Simulation summary

A pair made of a N substitutional on O and a H interstitial in α-quartz GeO2 was studied in HSE06, where its charge-state transition level (2+/+) referenced to the VBM equals 0.08 eV, its charge-state transition level (2+/+) under the CBM equals 5.39 eV, its charge-state transition level (+/0) referenced to the VBM equals 1.38 eV and its charge-state transition level (+/0) under the CBM equals 4.09 eV. Ar migration by the interstitial mechanism in BN (zinc-blende, charge 0) was studied in r²SCAN (remark: this method missed its lab check), where its E_m (3D) equals 1.23 eV. Within r²SCAN, the HoMgIn (0001) surface (P-62m) (outermost layer Mg3In2, subsurface Ho3In and, on the other side, outermost layer Ho3In, subsurface Mg3In2) is found to have an average surface formation energy of 1.32 J m⁻² and a half the trace of the mean surface stress tensor (tensile positive) of 0.5 N/m. Within r²SCAN, dilute-limit Cu incorporation in WCoP (Pnma) (remark: it replaces W) is found to have an enthalpy of solution at saturation of 0.44 eV and a volume change of -1.6 Å³ per solute atom. Within r²SCAN, a statistically disordered mixed crystal of InN1−xPx (x = 0.067) (P6_3mc) is found to have an atomic volume of 16.1 Å^3/atom. C on O's site in Ba3As2P4O16 (C2/c) (site 8f at 0.16 0.43 0.34) was studied in r2SCAN with HSE06 band edges, where its charge-state transition level (2+/+) referenced to the VBM equals 1.43 eV, its charge-state transition level (2+/+) under the CBM equals 4.74 eV, its charge-state transition level (+/0) referenced to the VBM equals 2.61 eV, its charge-state transition level (+/0) under the CBM equals 3.56 eV, its charge-state transition level (0/−) referenced to the VBM equals 3.29 eV and its charge-state transition level (0/−) under the CBM equals 2.88 eV. Within r²SCAN, the (0001) surface of GaVO2 (R-3m) (ending in half a plane of Ga over O) is found to have a sphere-integrated magnetisation of the outermost vanadium atoms of 1.33 μ_B. Within r2SCAN+rVV10, BiScS2 (P3m1) is found to have a work function difference ΔΦ between the two faces of the monolayer of 3.61 eV, a monolayer thickness t (top to bottom atomic plane) of 5.33 Å, a layer strain upon isolation from the bulk of 1.1 %, a d_interlayer (bulk) of 8.24 Å and a minimum interlayer atom–atom distance of 3.46 Å. Within r2SCAN+rVV10, a neutral vacancy on the S sublattice in K4PdP2S8 (P-1) (under S-rich conditions, 2i site with fractional coordinates 0.22, 0.53, 0.82) is found to have a defect formation enthalpy ΔH_f of 1.47 eV. Within HSE06, N vacancy in Mg2GaPN4 (Pmn21) (site 4b at 0.22 0.81 0.09) (remark: further charges may be stable) is found to have a charge-state transition level (0/−) referenced to the VBM of 2.87 eV and a charge-state transition level (0/−) under the CBM of 1.18 eV. Within HSE06, the Ca2HfSnN4 (10-1) surface (P2/m) (outermost layer CaHfN2, subsurface N, from the bulk band edges) is found to have an electron affinity of 1.81 eV. Within HSE06, a pair made of a Be substitutional on Ga and a vacancy on the Ga sublattice in β-Ga2O3 (remark: Be_Ga–v_Ga(-4) may not be converged; Be_Ga–v_Ga can rearrange into a lower defect) is found to have a charge-state transition level (3−/4−) referenced to the VBM of 2.54 eV and a charge-state transition level (3−/4−) under the CBM of 1.65 eV. Within HSE06, a pair made of a Ca substitutional on Zr and a Ca substitutional on Zr in monoclinic ZrO2 (P2_1/c) (remark: the host may rearrange around Ca_Zr–Ca_Zr(0); the host may rearrange around Ca_Zr(0)) is found to have a binding energy E_b (positive if bound) for neutral pair from neutral constituents of 0.28 eV. Sr on the In site in SrIn2Se4 (Fddd) (Wyck. 32h, x/a = 0.09, y/b = 0.0, z/c = 0.95) was studied in r2SCAN+rVV10 with HSE06 band edges (remark: further charges may be stable), where its PL FWHM (300 K, electron capture, initial charge 0) equals 0.41 eV. A statistically disordered mixed crystal of TaSbO5 (C2/c) was studied in r²SCAN, where its atomic volume equals 11.8 Å^3/atom. Within r2SCAN with HSE06 band edges, a Cu substitutional on Be in β-BeO (defect formation energy minimized over growth conditions) (remark: further charges may be stable) is found to have a formation energy for E_F in the middle of the band gap of 1.63 eV.